| formula | space group | system | functional | remark | result |
|---|---|---|---|---|---|
| aluminium | No. 225 | decohesion at a (111) layer of interstitial hydrogen atoms, H coverage 1.61 atoms nm⁻² or 1 per 9 primitive 1×1 cells, no net cell charge, cleavage through a 2.30 Å interlayer gap | DFT-r2SCAN | - | change in relaxed work of separation per H atom (bulk-to-surface segregation energy, negative if embrittling) -0.60 eV; relative change in relaxed W_sep vs. the pure crystal -8.2 % |
| elemental rhodium | No. 225 | decohesion at a (111) layer of interstitial hydrogen atoms, H coverage 4.0 atoms nm⁻² or 1 per 4 primitive 1×1 cells, no net cell charge, cleavage through a 2.19 Å interlayer gap | RPBE on rescaled r2SCAN geometries | may be of another magnetic state | change in relaxed work of separation per H atom (bulk-to-surface segregation energy, negative if embrittling) -0.75 eV; relative change in relaxed W_sep vs. the pure crystal -12.8 % |
| trisilicon tetranitride | No. 176 | decohesion at a (10-10) layer of interstitial hydrogen atoms, β-Si3N4 type, H coverage of the cleavage plane 9.06 atoms/nm² (2 per primitive 1×1 cell), neutral supercell, cleavage between atomic layers 1.24 Å apart, Si termination on both faces | r2SCAN+rVV10 on r2SCAN geometries | not checked against measurements; may depend on the slab's thickness | change in relaxed work of separation per H atom (bulk-to-surface segregation energy, negative if embrittling) -2.77 eV; relative change in relaxed W_sep vs. the pure crystal -76.2 %; relaxed work of separation W_sep (both surfaces combined) 1.259 J/m² |